DFT (r2SCAN) predicts that Mo$_{6}$Nb$_{2}$W$_{3}$ [C2/m, #12] has a mean atomic volume of 16.1 Å3/atom.
DFT (PBEsol) gives Ge$_{4}$La$_{2}$Ni$_{3}$Pt [P$\bar{4}$m2, #115] a mean atomic volume of 17.1 Å3/atom.
DFT (PBEsol) predicts that Hg$_{4}$PoTe$_{3}$ [Pm$\bar{3}$m, #221] has a mean atomic volume of 27.6 Å3/atom.
r2SCAN+D3(BJ) gives Sb$_{2}$Se$_{5}$Sn [P1, #1] a mean atomic volume of 33.3 Å3/atom.
rev-vdW-DF2 gives Pd$_{5}$Se$_{2}$Sn [I4/mmm, #139] a mean atomic volume of 18.2 Å3/atom.
DFT (PBEsol) predicts that WRu [Pmma] has a mean atomic volume of 14.6 Å3/atom.
r2SCAN+D3(BJ)-ATM predicts that SnTe$_{5}$ [P2/m, #10] has a mean atomic volume of 32.3 Å3/atom.
DFT (PBEsol) predicts that B$_{6}$Sb [R$\bar{3}$m, #166] has a mean atomic volume of 10.2 Å3/atom.